When AgGaTe2 in I-42d (temperature: 900, bands: hse06, doping: 19) is calculated with Boltzmann transport at a constant relaxation time (r2SCAN's bands fitted to HSE06's, with spin-orbit coupling), the Seebeck coefficient with 10¹⁹ electrons per cm³ at 900 K from the bands alone is -179 μV/K, the conductivity mass with 10¹⁹ electrons per cm³ at 900 K is 0.16 mₑ, the complexity factor with 10¹⁹ electrons per cm³ at 900 K is 0.7, the peak power factor with electrons at 900 K for 10 fs is 15.2 μW/(cm K²), the peak power factor with electrons at 900 K for 10 fs along the best axis is 18.4 μW/(cm K²) and the ratio of the best axis's peak power factor with electrons at 900 K to the worst axis's at that doping is 2.0.
We ran Boltzmann transport at a constant relaxation time (r2SCAN's bands fitted to HSE06's, with spin-orbit coupling) on ScSb₃Te₆ in R-3m (temperature: 900, bands: hse06, doping: 19) and found that its Seebeck coefficient with 10¹⁹ electrons per cm³ at 900 K from the bands alone is -454 μV/K, its conductivity mass with 10¹⁹ electrons per cm³ at 900 K is 0.71 mₑ, its complexity factor with 10¹⁹ electrons per cm³ at 900 K is 2.3, its peak power factor with electrons at 900 K for 10 fs is 36.9 μW/(cm K²), its peak power factor with electrons at 900 K for 10 fs along the best axis is 53.1 μW/(cm K²) and its ratio of the best axis's peak power factor with electrons at 900 K to the worst axis's at that doping is 10.5.
When Be₄CdTe₅ in I-4 (temperature: 900, bands: hse06, doping: 19) is calculated with Boltzmann transport at a constant relaxation time (r2SCAN's bands fitted to HSE06's, with spin-orbit coupling), the Seebeck coefficient with 10¹⁹ electrons per cm³ at 900 K from the bands alone is -466 μV/K, the conductivity mass with 10¹⁹ electrons per cm³ at 900 K is 0.52 mₑ, the complexity factor with 10¹⁹ electrons per cm³ at 900 K is 3.7, the peak power factor with electrons at 900 K for 10 fs is 55.1 μW/(cm K²), the peak power factor with electrons at 900 K for 10 fs along the best axis is 71.0 μW/(cm K²) and the ratio of the best axis's peak power factor with electrons at 900 K to the worst axis's at that doping is 1.6.
We ran Boltzmann transport at a constant relaxation time (r2SCAN's bands fitted to HSE06's, with spin-orbit coupling) on In7AlAs8 in F-43m (temperature: 900, bands: hse06, doping: 19) and found that its Seebeck coefficient with 10¹⁹ electrons per cm³ at 900 K from the bands alone is -113 μV/K, its conductivity mass with 10¹⁹ electrons per cm³ at 900 K is 0.09 mₑ, its complexity factor with 10¹⁹ electrons per cm³ at 900 K is 0.6, its peak power factor with electrons at 900 K for 10 fs is 4.0 μW/(cm K²), its peak power factor with electrons at 900 K for 10 fs along the best axis is 4.0 μW/(cm K²) and its ratio of the best axis's peak power factor with electrons at 900 K to the worst axis's at that doping is 1.0.
When Al₂Cu₂SeS₃ in C2 (temperature: 900, bands: hse06, doping: 19) is calculated with Boltzmann transport at a constant relaxation time (r2SCAN's bands fitted to HSE06's, with spin-orbit coupling), the Seebeck coefficient with 10¹⁹ electrons per cm³ at 900 K from the bands alone is -352 μV/K, the conductivity mass with 10¹⁹ electrons per cm³ at 900 K is 0.37 mₑ, the complexity factor with 10¹⁹ electrons per cm³ at 900 K is 1.6, the peak power factor with electrons at 900 K for 10 fs is 38.8 μW/(cm K²), the peak power factor with electrons at 900 K for 10 fs along the best axis is 42.7 μW/(cm K²) and the ratio of the best axis's peak power factor with electrons at 900 K to the worst axis's at that doping is 1.2.
We ran a constant relaxation time in r2SCAN with spin-orbit coupling on Ga₄CdSb₄S in R3m (temperature: 900, doping: 19) and found that its Seebeck coefficient with 10¹⁹ electrons per cm³ at 900 K from the bands alone is -182 μV/K and its Seebeck coefficient with 10¹⁹ holes per cm³ at 900 K from the bands alone is 176 μV/K.
When CdBiO₃ in R3 (temperature: 900, bands: hse06, doping: 19) is calculated with Boltzmann transport at a constant relaxation time (r2SCAN's bands fitted to HSE06's, with spin-orbit coupling), the Seebeck coefficient with 10¹⁹ electrons per cm³ at 900 K from the bands alone is -493 μV/K, the conductivity mass with 10¹⁹ electrons per cm³ at 900 K is 1.46 mₑ, the complexity factor with 10¹⁹ electrons per cm³ at 900 K is 1.1, the peak power factor with electrons at 900 K for 10 fs is 27.3 μW/(cm K²), the peak power factor with electrons at 900 K for 10 fs along the best axis is 36.2 μW/(cm K²) and the ratio of the best axis's peak power factor with electrons at 900 K to the worst axis's at that doping is 1.6.
When ordered Mg₀.₇₅Zn₀.₂₅Se in Pmn2₁ (temperature: 900, bands: hse06, doping: 19) is calculated with Boltzmann transport at a constant relaxation time (r2SCAN's bands fitted to HSE06's, with spin-orbit coupling), the Seebeck coefficient with 10¹⁹ electrons per cm³ at 900 K from the bands alone is -236 μV/K, the conductivity mass with 10¹⁹ electrons per cm³ at 900 K is 0.22 mₑ, the complexity factor with 10¹⁹ electrons per cm³ at 900 K is 0.9, the peak power factor with electrons at 900 K for 10 fs is 8.8 μW/(cm K²), the peak power factor with electrons at 900 K for 10 fs along the best axis is 9.0 μW/(cm K²) and the ratio of the best axis's peak power factor with electrons at 900 K to the worst axis's at that doping is 1.1.
We ran Boltzmann transport at a constant relaxation time (r2SCAN's bands fitted to HSE06's, with spin-orbit coupling) on W₂Ba₃O₉ in R-3c (temperature: 900, bands: hse06, doping: 19) and found that its Seebeck coefficient with 10¹⁹ electrons per cm³ at 900 K from the bands alone is -598 μV/K, its conductivity mass with 10¹⁹ electrons per cm³ at 900 K is 10.55 mₑ, its complexity factor with 10¹⁹ electrons per cm³ at 900 K is 0.2, its peak power factor with electrons at 900 K for 10 fs is 9.4 μW/(cm K²), its peak power factor with electrons at 900 K for 10 fs along the best axis is 13.1 μW/(cm K²) and its ratio of the best axis's peak power factor with electrons at 900 K to the worst axis's at that doping is 1.7.
When ZrBa₄O₆ in R-3c (temperature: 900, bands: hse06, doping: 19) is calculated with Boltzmann transport at a constant relaxation time (r2SCAN's bands fitted to HSE06's, with spin-orbit coupling), the Seebeck coefficient with 10¹⁹ electrons per cm³ at 900 K from the bands alone is -613 μV/K, the conductivity mass with 10¹⁹ electrons per cm³ at 900 K is 5.95 mₑ, the complexity factor with 10¹⁹ electrons per cm³ at 900 K is 0.5, the peak power factor with electrons at 900 K for 10 fs is 20.9 μW/(cm K²), the peak power factor with electrons at 900 K for 10 fs along the best axis is 22.0 μW/(cm K²) and the ratio of the best axis's peak power factor with electrons at 900 K to the worst axis's at that doping is 1.1.
We ran Boltzmann transport at a constant relaxation time (r2SCAN's bands fitted to HSE06's, with spin-orbit coupling) on ZnGeAsP in I2₁2₁2₁ (temperature: 900, bands: hse06, doping: 19) and found that its Seebeck coefficient with 10¹⁹ electrons per cm³ at 900 K from the bands alone is -496 μV/K, its conductivity mass with 10¹⁹ electrons per cm³ at 900 K is 0.38 mₑ, its complexity factor with 10¹⁹ electrons per cm³ at 900 K is 8.5, its peak power factor with electrons at 900 K for 10 fs is 120.6 μW/(cm K²), its peak power factor with electrons at 900 K for 10 fs along the best axis is 129.8 μW/(cm K²) and its ratio of the best axis's peak power factor with electrons at 900 K to the worst axis's at that doping is 1.2.
When Bi6MoO12 in R-3 (temperature: 900, bands: hse06, doping: 19) is calculated with Boltzmann transport at a constant relaxation time (r2SCAN's bands fitted to HSE06's, with spin-orbit coupling), the Seebeck coefficient with 10¹⁹ electrons per cm³ at 900 K from the bands alone is -541 μV/K, the conductivity mass with 10¹⁹ electrons per cm³ at 900 K is 1.87 mₑ, the complexity factor with 10¹⁹ electrons per cm³ at 900 K is 1.3, the peak power factor with electrons at 900 K for 10 fs is 34.0 μW/(cm K²), the peak power factor with electrons at 900 K for 10 fs along the best axis is 42.2 μW/(cm K²) and the ratio of the best axis's peak power factor with electrons at 900 K to the worst axis's at that doping is 2.2.